Computed values

When In2BP3 in I-4m2 is calculated with DFT-HSE06, the theoretical minimum direct band gap is 1.052 eV.
We ran DFT-HSE06 on AgZn2AlS4 in I-42m and found that its theoretical minimum direct band gap is 3.095 eV.
We ran r²SCAN+rVV10 on CsKIn2Pb2 in P4mm and found that its theoretical band gap is 0.00 eV.
We ran DFT (LDA) on MgHg6Se5Te2 in R3m and found that its V/N is 29.5 Å³ per atom.
We ran DFT-r2SCAN on La3YB4S12 in Pm and found that its hole eff. mass (directional harmonic avg.) is 1.271 mₑ.
When PdAuSn2 in P-3m1 is calculated with DFT-r2SCAN, the ρ(300 K) is 12.4 micro-ohm cm.
We ran r²SCAN+D3(BJ)-ATM on MgTlAlSeTe3 in P1 and found that its formation energy is -0.61 eV/atom.
When B2 iron monosilicide (under 3 GPa pressure) is calculated with TM, the electronic density of states near the Fermi level (within about 0.2 eV) is 0.318 states/eV per atom and the average Fermi velocity is 1.763 10⁵ m/s.
When Cs2KOBr in P4/mmm is calculated with DFT-PBEsol, the hole eff. mass (directional harmonic avg.) is 0.796 mₑ, the isotropic shear modulus μ (Hill approximation) is 10.24 GPa, the aggregate Young's modulus Y (VRH) is 25.90 GPa, the elastic stiffness constant C11 is 37.88 GPa and the elastic stiffness constant C12 is 7.16 GPa.
We ran rVV10 on PbSO in P21212 (remark: without LO-TO splitting) and found that its highest Γ-point phonon frequency is 490 1/cm.
We ran rMS-RPBEl on SrRh3Zn2 in P6/mmm and found that its electronic density of states near the Fermi level (within about 0.2 eV) is 1.033 states/eV per atom.
When silver aluminum oxide in Pna21 (shear strain of +3.6% between the [001] and [010] directions) is calculated with DFT-PBEsol (remark: doubtful), the ⟨ε∞⟩ is 4.516 and the orientationally averaged refractive index in the long-wavelength limit is 2.125.
We ran DFT-r2SCAN on Ti2CO in R3m (remark: doubtful) and found that its ρ(300 K) is 39.1 micro-ohm cm.
When Ag2CaPbBr6 in R3 is calculated with DFT-HSE06, the lowest ω_opt(Γ) (< 0 if imaginary) is 32.43 1/cm.
When Fr4AgAu3S4 in C2/m is calculated with DFT-HSE06, the theoretical band gap is 2.59 eV.
We ran DFT-r2SCAN on Sc5AlN6 in P2/m and found that its lowest ω_opt(Γ) (< 0 if imaginary) is 171.4 1/cm.